| Formula | Theory | Remark | Result |
|---|---|---|---|
| CH3C(CH2)CHC(CH2)CH2(ads) → CH3C(CH)CHC(CH2)CH2(ads) + H(ads) on the Ru(10-15) surface | rev-vdW-DF2 | - | C-H distance in the transition state (breaking bond) 1.72 Å; magnitude of the transition state's imaginary frequency (rigid slab) 871 cm-1; net Bader charge on the adsorbate in the transition state -0.64 e; zero-point correction to the forward barrier -0.16 eV |
| the reaction CH3CH2C(O)CHCHCHCH* + O* → CH3CH2C(O)CCHCHCH* + OH* on Co(0001) | rev-vdW-DF2 | - | C-H distance in the transition state (breaking bond) 1.44 Å; H-O distance in the transition state (forming bond) 1.26 Å; magnitude of the transition state's imaginary frequency (rigid slab) 1440 cm-1; net Bader charge on the adsorbate in the transition state -1.85 e; zero-point correction to the forward barrier -0.14 eV |
| Mo(111) surface reaction Cp + O → cyclo[CCHCHCHCH] + OH (all species adsorbed) | rev-vdW-DF2 | the barrier may be far too high, as the path may not begin at the reactant's lowest pose | C-H distance in the transition state (breaking bond) 1.41 Å; H-O distance in the transition state (forming bond) 1.23 Å; magnitude of the transition state's imaginary frequency (rigid slab) 1359 cm-1; net Bader charge on the adsorbate in the transition state -1.37 e; zero-point correction to the forward barrier -0.15 eV |
| the reaction CH3CH* → CH2CH* + H* on Ni/Si-terminated NiSi(010) (axes b < a < c) | rev-vdW-DF2 | the barrier may be too low, as DFT didn't follow the whole path | C-H distance in the transition state (breaking bond) 1.82 Å; magnitude of the transition state's imaginary frequency (rigid slab) 230 cm-1; net Bader charge on the adsorbate in the transition state -1.41 e; zero-point correction to the forward barrier -0.15 eV |
| CH2OH(ads) → CHOH(ads) + H(ads) on the Ir(111) surface | rev-vdW-DF2 | - | C-H distance in the transition state (breaking bond) 1.40 Å; magnitude of the transition state's imaginary frequency (rigid slab) 567 cm-1; net Bader charge on the adsorbate in the transition state -0.12 e; zero-point correction to the forward barrier -0.14 eV |
| reaction Mo((CH3)3CN)2* → Mo(CH3C(CH2)(CH3)N)((CH3)3CN)* + H* on Si-terminated hexagonal MoSi2(10-11) | rev-vdW-DF2 | - | C-H distance in the transition state (breaking bond) 1.44 Å; magnitude of the transition state's imaginary frequency (rigid slab) 1342 cm-1; net Bader charge on the adsorbate in the transition state -1.96 e; zero-point correction to the forward barrier -0.19 eV |
| the reaction CH3C* → CH2C* + H* on Rh(211) | rev-vdW-DF2 | - | C-H distance in the transition state (breaking bond) 1.60 Å; magnitude of the transition state's imaginary frequency (rigid slab) 887 cm-1; net Bader charge on the adsorbate in the transition state -0.28 e; zero-point correction to the forward barrier -0.13 eV |
| CH3N(CH2)CH2CH2N(CH3)CH3(a) → CH3N(CH)CH2CH2N(CH3)CH3(a) + H(a) on CoAl(110)-Al/Co | rev-vdW-DF2 | - | C-H distance in the transition state (breaking bond) 1.64 Å; magnitude of the transition state's imaginary frequency (rigid slab) 750 cm-1; net Bader charge on the adsorbate in the transition state -0.65 e; zero-point correction to the forward barrier -0.12 eV |
| CHC* → C2* + H* on the Mo/N-terminated β-Mo2N(001) surface | rev-vdW-DF2 | - | C-H distance in the transition state (breaking bond) 1.62 Å; magnitude of the transition state's imaginary frequency (rigid slab) 855 cm-1; net Bader charge on the adsorbate in the transition state -1.25 e; zero-point correction to the forward barrier -0.11 eV |